Simulation summary

| Formula | Symmetry | System | Theory | Remark | Result | lab value |
|---|---|---|---|---|---|---|
| La3Pd2Ag | R-3c | neutral La vacancy, 24-atom cell, from the pure elements | r2SCAN | - | formation energy 2.4 eV | - |
| MgIn8 | I4/mmm | Zn substituting for Mg, 1 in 4 | SOGGA | doubtful | DOS near EF (about ±0.4 eV) 0.470 states/eV per atom | - |
| hexagonal SrCo2Zn3 | #191 | neutral vacancy on the strontium sublattice, 36-atom cell, μi = μi(pure element) | r2SCAN | - | formation energy 1.0 eV | - |
| orthorhombic Cu2O (red copper oxide) | #63 | (100) face, t_film = 7.4 Å | r2SCAN+D4 | - | EA 4.2 eV | Cu2O (Pn-3m): electron affinity = 3.1 eV (approximate value) |
| tetragonal CoNiCu | #129 | - | PBEsol | - | elastic tensor component C13 178.2 GPa; elastic tensor component C33 272.5 GPa; elastic tensor component C44 131.0 GPa; largest on-site spin moment 1.657 μ_B; νH 0.313; isotropic aggregate VP 5.925 km/s | - |
| Zr3TiO8 | Cmmm | (010) surface, 10.2 Å film | PBEsol | - | EA 5.1 eV | - |
| rhombohedral Y2Co17 | #166 | - | PBEsol | - | DOS near EF (about ±0.4 eV) 1.144 states/eV per atom; degree of spin polarisation around EF -62.80 %; largest on-site spin moment 1.682 μ_B | - |
| orthorhombic Bi2SSe2 (001) | #62 | t_film = 5.8 Å | HISS | doubtful: it includes the strain energy of another functional's geometry | surface energy σ 0.3 J/m^2 | - |
| monoclinic CuGaOS | #14 | - | WC | - | computed bandgap energy 0.0 eV | - |
| Ca2MnFe3C4 | C2 | - | PET-OMat-S (machine-learned potential) | - | V/N 11 Å³/atom | - |
| Na2CaPbCl6 | R3 | Se substituting for Cl (site 2 of 2), 1 in 18 | r2SCAN+rVV10 | - | total spin moment ms of the cell 1 μ_B; largest on-site spin moment 0.704 μ_B | - |
| Cd2HgZn2Se5 | R3m | - | HISS | - | CBM effective mass 0.11 m_0 | - |
| trigonal ScPd2In2 (0001) | #164 | t_film = 16.4 Å | HSE06 | doubtful: it includes the strain energy of another functional's geometry | surface energy σ 1.1 J/m^2 | - |
| tetragonal Ti4VN4 (001) | #87 | t_film = 6.3 Å | PBEsol+SOC | - | magnetization M 0.1 Bohr magnetons per atom | - |
| tetragonal ordered Rb0.5K0.5MnF3 | #121 | - | PBEsol | not the ground state | largest on-site spin moment 4.563 μ_B; magnetocrystalline anisotropy energy (MAE, easy axis positive) 0.000 meV atom⁻¹; E_MCA/V (easy axis positive) 0.000 MJ/m³; local orbital moment on the most magnetic species 0.000 μ_B; energy of mixing ΔE_mix (reference states: KMnF3 and RbMnF3, both in space group I4/mcm) 1.793 meV atom⁻¹ | - |
| tetragonal In2AlPSb2 | #119 | silicon substituting for aluminum, on 1 of 5 sublattice sites | HSE06 | - | computed largest gap near EF 0.594 eV; computed electronic gap between occupied and empty levels 0.000 eV | - |
| cubic Cs2OsZnC6N6 | #225 | iridium substituting for osmium, on 1 of 4 sublattice sites | PBEsol | - | computed largest gap near EF 4.192 eV; computed electronic gap between occupied and empty levels 0.000 eV | - |
| monoclinic Mn2Ni3 | #12 | - | PBEsol | - | DOS near EF (about ±0.4 eV) 1.522 states/eV per atom; degree of spin polarisation around EF -20.94 %; largest on-site spin moment 0.532 μ_B | - |
| In3As2Sb | Cmc21 | (010) surface, 11.4 Å film | r2SCAN+SOC | doubtful: it includes the strain energy of another functional's geometry | surface energy σ 0.5 J/m^2 | - |
| monoclinic Cs2ZnPo2 | #15 | gallium substituting for zinc, on 1 of 6 sublattice sites | HISS | - | computed largest gap near EF 1.312 eV; computed electronic gap between occupied and empty levels 0.580 eV; total spin moment ms of the cell 1 μ_B; largest on-site spin moment 0.177 μ_B | - |
| monoclinic In3PAsSb | #6 | tellurium substituting for arsenic (site 1 of 2), on 1 of 4 sublattice sites | r2SCAN | doubtful | substitutional energy 0.5 eV | - |
| tetragonal Nb5Ir4Pd | #123 | - | PBEsol | - | incompressibility 263 GPa | - |
| monoclinic Rb2HOCl (010) | #11 | t_film = 8.8 Å | SevenNet-0+D3(BJ) (machine-learned potential) | - | surface energy σ 0.3 J/m^2 | - |
| hexagonal Zr5Sn3 | #193 | antimony substituting for tin, on 1 of 12 sublattice sites | PBEsol | - | substitutional energy -0.4 eV | - |